DFT results

Compound; Symmetry; System; Theory; Remark; Defect formation enthalpy ΔH_f [eV]
tetragonal CoZnO2; P-4m2; neutral Co-on-Zn antisite defect (Co_Zn), supercell size: 32 atoms, reference: pure elements; DFT (r2SCAN); doubtful: it includes the strain energy of another functional's geometry; 1.00
trigonal GeBi3SbTe7; P3m1; neutral Te-on-Bi antisite defect (Te_Bi) (site 1 of 3), supercell size: 36 atoms, reference: pure elements; DFT-LDA; doubtful: it includes the strain energy of another functional's geometry; 1.19
orthorhombic ordered Hf1.5Ti1.5N2O3; Amm2; neutral Hf-on-Ti antisite defect (Hf_Ti) (next to 2 N and 4 O), supercell size: 48 atoms, reference: pure elements; DFT (PBEsol); doubtful: it includes the strain energy of another functional's geometry; -1.39
cubic Ti2MoAl; Fm-3m; neutral Mo-on-Ti antisite defect (Mo_Ti), supercell size: 32 atoms, reference: pure elements; PET-OMAD-S (machine-learned potential); -; 0.45
monoclinic Ta3V3B4; P2/m; neutral B vacancy defect (Va_B) (site 1 of 2), supercell size: 30 atoms, reference: pure elements; DFT (r2SCAN); -; 3.17
TaNbP2; Imm2; neutral Ta-on-Nb antisite, under -2% of biaxial strain in the (001) plane ({001} on the underlying tetragonal axes), 36-atom cell, from the pure elements; DFT (PBEsol); doubtful: it includes the strain energy of another functional's geometry; 0.16
trigonal In2AlSb2As; P3m1; neutral As-on-In antisite defect (As_In) (next to 4 Sb), supercell size: 24 atoms, reference: pure elements; DFT (PBE); doubtful: it includes the strain energy of another functional's geometry; 1.03
cubic Ti4Co7Ge6; Im-3m; neutral Ge-on-Co antisite defect (Ge_Co) (6-fold site), supercell size: 34 atoms, reference: pure elements; DFT (PBEsol); doubtful; 4.55
monoclinic ordered Hf0.5Ti0.5Ge0.5Si1.5; C2; neutral Hf-on-Ge antisite defect (Hf_Ge), supercell size: 36 atoms, reference: pure elements; DFT (PBEsol); -; 1.26
orthorhombic cesium monosilicide (CsSi); Cmcm; neutral N in an interstitial position (N_i), Cs-rich limit, 36-atom supercell; DFT (PBEsol); -; -0.26
monoclinic Ca2Mg4AsN3; Cm; neutral interstitial Ca (Ca_i), supercell size: 50 atoms, reference: pure elements; DFT (PBE); -; 2.19
monoclinic Na3Li3CdBr8; C2/m; neutral Li vacancy defect (Vac_Li) (site 2 of 2), supercell size: 30 atoms, reference: pure elements; MACE-MPA-0 (machine-learned potential); -; 2.88
low cristobalite (silicon dioxide); -; neutral interstitial O (O_i), Si-rich limit, 24-atom supercell; PBE+D4; doubtful: it includes the strain energy of another functional's geometry; 6.11
cubic ruthenium ditelluride; -; neutral Ru-on-Te antisite defect (Ru_Te), Te-rich limit, 24-atom supercell; optB86b-vdW; doubtful: it includes the strain energy of another functional's geometry; 4.51
rock-salt lead(II) telluride; -; neutral Li in an interstitial position (Li_i), Pb-rich limit, 32-atom supercell; r2SCAN+rVV10; doubtful: it includes the strain energy of another functional's geometry; -0.01
monoclinic ordered Sn0.2Ge0.8Se0.4Te0.6; Cm; neutral H in an interstitial position (H_i), supercell size: 30 atoms, reference: pure elements; DFT (r2SCAN); -; 1.51
orthorhombic Ta2NbSi6; C222; neutral Nb vacancy defect (Vac_Nb), supercell size: 36 atoms, reference: pure elements; PET-OMat-S (machine-learned potential); -; 3.99
WGeSi; I4mm; neutral H interstitial, 27-atom cell, from the pure elements; DFT (PBEsol); -; 1.12
SiGe7; Cm; neutral Ge vacancy (site 6 of 7), 32-atom cell, Ge-rich; DFT-LDA; doubtful: it includes the strain energy of another functional's geometry; 2.57
rhombohedral lithium hexafluorophosphate (LiPF6); R-3; neutral F vacancy defect (Vac_F), biaxial ε_∥ = +3%, (0001) plane in the ordered lattice's basis, cell size 32 atoms, μ_i at pure-element values; DFT (PBE); -; 4.88
tetragonal BTO; P4mm; neutral H in an interstitial position (H_i), supercell size: 40 atoms, reference: pure elements; DFT (r2SCAN); doubtful: it includes the strain energy of another functional's geometry; 3.63
rock-salt AgBr; Fm-3m; neutral Br interstitial, 32-atom cell, Ag-rich; PET-OMat-S (machine-learned potential); -; 1.56
zinc-blende Si0.5Ge0.5; -; neutral Ge vacancy defect (Vac_Ge), Ge-rich limit, 54-atom supercell; DFT (PBE); doubtful; 2.94
monoclinic ordered Mg0.6Zn0.4O; C2/m; neutral O vacancy defect (Vac_O) (next to 3 Mg and 3 Zn), supercell size: 30 atoms, reference: pure elements; PBEsol+D3(BJ); doubtful: it includes the strain energy of another functional's geometry; 5.60
monoclinic Al4GeO8; C2/m; neutral Al vacancy defect (Vac_Al) (4-fold site), supercell size: 26 atoms, reference: pure elements; SevenNet-0 (machine-learned potential); -; 11.61
trigonal Cd3Zn3TeS2Se3; P31m; neutral Cd vacancy defect (Vac_Cd), supercell size: 36 atoms, reference: pure elements; MACE-MPA-0+D3(BJ) (machine-learned potential); -; 2.07
WMoGe2Si2; P4mm; neutral Mo vacancy, 24-atom cell, from the pure elements; PET-OMAD-S (machine-learned potential); -; 3.40
tetragonal Ge5C; I-4m2; neutral H in an interstitial position (H_i), Ge-rich limit, 30-atom supercell; PW91; doubtful: it includes the strain energy of another functional's geometry; -0.31
NbMoReS6; -; neutral S vacancy (next to 2 Nb and 1 Re) in a sheet, 27-atom cell, from the pure elements; DFT (PBE); -; 2.49
trigonal CeAgZnAs2; P3m1; neutral Ag-on-As antisite defect (Ag_As) (4-fold site), supercell size: 30 atoms, reference: pure elements; DFT (PBE); -; 2.47
trigonal manganese(II) telluride (MnTe); P-3m1; neutral interstitial Mn (Mn_i), Mn-rich limit, 36-atom supercell; DFT (PBEsol); -; 1.09
tetragonal HfSi5N8; I-4; neutral interstitial N (N_i), supercell size: 28 atoms, reference: pure elements; DFT (r2SCAN); doubtful: it includes the strain energy of another functional's geometry; 2.70